Simulation summary

formula & symmetry & case & method & remark & average electron effective mass [m_0] & observed \\
\hline
ordered Mg0.5Hg0.25Zn0.25Te & Cm, No. 8 & - & PBE+D3 & - & 0.11 & - \\
ordered MoS0.25Se1.75 & Cm, No. 8 & +1.6% uniaxial strain parallel to [010] & PBE+D3(BJ) & doubtful & 0.55 & - \\
Pb2SiSe4 & P2_1/c, No. 14 & (001)-plane biaxial strain: -1.5% & DFT (r2SCAN) & - & 0.48 & - \\
CsTlF3 & Fm-3m & - & DFT (LDA) & - & 0.51 & - \\
ScAlN2 & C2/m & +1.5% shear strain between [010] and [100] & DFT (PBEsol) & - & 0.34 & - \\
LaScHf2O7 & C2 & +1.6% uniaxial strain along [010] & DFT (PBEsol) & - & 0.51 & - \\
Al5InSb6 & Pmm2, No. 25 & - & optB88-vdW & doubtful & 0.16 & - \\
SnAl2MgO6 & R32, No. 155 & at 12 GPa & DFT (r2SCAN) & - & 0.39 & - \\
ordered Sn0.5Ge2.5N4 & R-3m, No. 166 & (11-20)-plane biaxial strain: -2.4% & DFT (r2SCAN) & - & 0.28 & - \\
beta-quartz silica & - & - & DFT (PBEsol) & - & 0.52 & SiO2 (amorphous): electron mass 0.5 m_e (film, tunnelling effective mass, thermally grown thin oxide, Fowler-Nordheim tunnelling) \\
aluminum nitride & - & under uniaxial strain of +3% in the [11-20] direction, other dimensions fixed & revPBE+D3(BJ) & - & 0.34 & - \\
LaYAl2O6 & Imm2 & - & DFT (r2SCAN) & - & 0.78 & - \\
Sn3GeO8 & C2/m & - & DFT (PBEsol) & doubtful: the gap is so narrow that the bands may be inverted & 0.14 & - \\
ordered Ge0.25Sn0.75O & P4mm, No. 99 & with the lattice vectors of CdSn3O4 & DFT (LDA) & - & 0.29 & - \\
alpha-Ga4GeO8 & - & - & DFT (LDA) & - & 0.26 & - \\
PbCsBr2Cl & P4/mmm, No. 123 & (100)-plane biaxial strain: -0.8% & DFT (r2SCAN) & - & 0.23 & - \\
SnGeN2 & Ima2 & +1% biaxial strain in the (001) plane & PW91 & - & 0.28 & - \\
ordered In0.75Ga0.25Te0.5Se0.5 & P3m1, No. 156 & -2% uniaxial strain parallel to [1-100] & PBE+D3(BJ) & - & 0.07 & - \\
WS2 & - & sheet & rev-vdW-DF2 & - & 0.31 & - \\
Cd5PbS2Se4 & Cm, No. 8 & -0.75% uniaxial strain parallel to [010] & DFT (r2SCAN) & - & 0.22 & - \\
SnPbBr4 & P4/nmm, No. 129 & - & rVV10 & - & 0.31 & - \\
B3 aluminum phosphide & - & (001)-plane biaxial strain: +0.8% & DFT (LDA) & - & 0.33 & - \\
ordered AlIn0.5Ga0.5O3 & R3, No. 146 & - & DFT (PBEsol) & - & 0.29 & - \\
ordered Ge0.25Si0.75O2 & C2, No. 5 & (001)-plane biaxial strain: -2.25% & DFT (PBE) & - & 0.61 & - \\
zinc-blende CdTe & F-43m & - & MS2 & - & 0.08 & electron mass 0.11 m_e (density-of-states) \\
NbBiCa2O6 & I4/m, No. 87 & - & DFT (r2SCAN) & - & 0.64 & - \\
MgNaKF4 & I4mm, No. 107 & (001)-plane biaxial strain: -2.4% & DFT (PBEsol) & - & 0.57 & - \\
Mg3PbS4 & R3m, No. 160 & at 1 GPa & DFT (r2SCAN) & - & 0.81 & - \\
zinc silicate & I-42d, No. 122 & (001)-plane biaxial strain: -1.5% & DFT (PBE) & - & 0.33 & - \\
Cd3Pb5O8 & Imm2 & - & DFT (LDA) & - & 0.45 & - \\
SnGe2N4 & Imma, No. 74 & (001)-plane biaxial strain: -1% & DFT (PBE) & - & 0.17 & - \\
ordered WS0.75Se1.25 & P3m1, No. 156 & +1.5% uniaxial strain parallel to [0001] & DFT (LDA) & - & 0.36 & - \\